According to GGA-PBE, HfTiN2 (space group P4/nmm, no. 129) has a lattice constant a of 3.125 Å, a lattice constant c of 8.832 Å, a density of 9.796 g/cm³, a mean distance to the nearest neighbour of 2.122 Å and a shortest distance between two atoms of 2.062 Å. According to r²SCAN, ZrTa4C5 (space group C2/m, no. 12) has a lattice constant a of 10.57 Å, a lattice constant b of 3.184 Å and a lattice constant c of 7.815 Å. According to GGA-PBEsol, Si3Ge2Sn (space group P3m1, no. 156) (ε_biaxial = +1%, strain plane (0001) in the ordered-cell basis) has a lattice constant a of 4.066 Å and a lattice constant c of 9.810 Å. At the rev-vdW-DF2 level, bromine incorporated on the tellurium sublattice (Br(Te)) (next to 3 Mo) in ZrMoTe4 (space group P-6m2, no. 187) (25% Br-doped) shows a lattice constant a of 3.705 Å, a lattice constant c of 13.74 Å, a mean distance from the doped site to its 3 nearest neighbours of 2.701 Å and a change in volume per atom of -2.001 %. According to GGA-PBEsol, AgCuAl (space group Imm2, no. 44) has a lattice constant a of 3.077 Å, a lattice constant b of 3.171 Å and a lattice constant c of 8.688 Å. According to GGA-PBE, oxygen incorporated on the nitrogen sublattice (O(N)) in Sc3InN (space group P4/mmm, no. 123) (25% O doping, -0.5% biaxial strain in the (001) plane) has a lattice constant a of 4.448 Å, a lattice constant c of 4.482 Å, a mean distance from the doped site to its 6 nearest neighbours of 2.254 Å and a change in volume per atom of -0.105 %. According to GGA-PBE, GaScAl2O6 (space group R3, no. 146) has a lattice constant a of 5.032 Å and a lattice constant c of 13.50 Å. According to PBE+D3(BJ), tellurium incorporated on the selenium sublattice (Te(Se)) (site 2 of 3) in SnSSe (space group P3m1, no. 156) (1-in-12 replacement) has a lattice constant a of 3.766 Å, a lattice constant c of 17.93 Å, a mean distance from the doped site to its 3 nearest neighbours of 2.876 Å and a change in volume per atom of 1.013 %. At the GGA-PBEsol level, N substituting for O (site 3 of 5) in Li2H2SeO5 (space group P21) (10% N) shows a lattice constant a of 5.605 Å, a lattice constant b of 4.996 Å, a lattice constant c of 8.571 Å, a mean distance from the doped site to its nearest neighbour of 1.738 Å and a change in volume per atom of 2.022 %. At the PBE+D3(BJ) level, silicon incorporated on the gallium sublattice (Si(Ga)) (next to 1 In and 3 Se) in In2Ga2SSe3 (space group P3m1, no. 156) (+1% biaxial strain in the (0001) plane (indexed on the ordered cell), 1 in 8) shows a lattice constant a of 3.889 Å, a lattice constant c of 16.01 Å, a mean distance from the doped site to its 4 nearest neighbours of 2.447 Å and a change in volume per atom of -0.317 %. At the GGA-PBEsol level, HgZnS2 (space group P3m1, no. 156) shows a lattice constant a of 3.948 Å, a lattice constant c of 6.579 Å, a density of 6.172 g/cm³, a mean distance to the nearest neighbour of 2.378 Å and a shortest distance between two atoms of 2.311 Å. At the r2SCAN+D3(BJ) level, bismuth incorporated on the selenium sublattice (Bi(Se)) in ZrSn2S5Se (space group P3m1, no. 156) (1-in-4 replacement) shows a lattice constant a of 3.677 Å, a lattice constant c of 18.21 Å, a mean distance from the doped site to its 3 nearest neighbours of 3.022 Å and a change in volume per atom of 0.985 %. At the GGA-PBEsol level, O substituting for N in delta′-NbN (space group P63/mmc) (1 in 18) shows a lattice constant a of 2.956 Å, a lattice constant c of 5.523 Å, a mean distance from the doped site to its 6 nearest neighbours of 2.229 Å and a change in volume per atom of 0.239 %. According to GGA-PBE, Zr3C2 (space group R3m, no. 160) has a lattice constant a of 3.348 Å and a lattice constant c of 24.40 Å. According to GGA-PBEsol, gold incorporated on the magnesium sublattice (Au(Mg)) in MgCd3S2Se2 (space group P3m1, no. 156) (1-in-4 replacement) has a lattice constant a of 4.172 Å, a lattice constant c of 13.76 Å, a mean distance from the doped site to its 4 nearest neighbours of 2.547 Å and a change in volume per atom of -0.215 %. According to GGA-PBE, Sn4GeC3 (space group P-43m, no. 215) has a lattice constant a of 5.375 Å, a density of 6.239 g/cm³, a mean distance to the nearest neighbour of 2.303 Å and a mean distance from Sn to its 4 nearest neighbours of 2.332 Å.